formula & symmetry & case & theory & remark & result \\
\hline
Al3Sc (scandium trialuminide) & Pm-3m & Sc_Al at the (111) APB, shift vector (1/2)[1-10], taking its bulk site as zero & r2SCAN (VASP) & not checked against measurements & site energy ΔE with a coordination shell of 8 Al and 4 Sc, 1.1 Å from the central plane of the planar defect -0.260 eV; site energy ΔE with a coordination shell of 9 Al and 3 Sc, 1.1 Å from the central plane of the planar defect -1.380 eV; site energy ΔE with a coordination shell of 4 Sc and 8 Al, 3.5 Å from the central plane of the planar defect -0.043 eV; site energy ΔE with a coordination shell of 4 Sc and 8 Al, 10.6 Å from the central plane of the planar defect -0.006 eV \\
neutral Ge atom interacting with a neutral Bi atom in vacuum & - & collision: head-on, energy: CM frame, electronic state: lowest found & scalar-relativistic PBE0 & not checked against measurements; lacks spin-orbit coupling, which matters here & r_min(E = 1 eV) 1.934 Å; r_min(E = 3 eV) 1.847 Å; r_min(E = 10 eV) 1.671 Å; r_min(E = 30 eV) 1.448 Å; r_min(E = 100 eV) 1.177 Å \\
SiHBr2* → SiBr2* + H* on the Si-terminated tetragonal WSi2(112) surface & - & - & r2SCAN+rVV10//rev-vdW-DF2 & not checked against measurements & reaction energy at infinite separation of the adsorbed species -0.46 eV \\
gas-phase dissociative ionization e⁻ + n-Si4H10 → SiH3SiHSiH2SiH3⁺ + H + 2 e⁻ & - & parent molecule: tetrasilane & r2SCAN-D4//ωB97X-D3(BJ) & not checked against measurements & thermodynamic energy threshold E_thr at 0 K 10.22 eV \\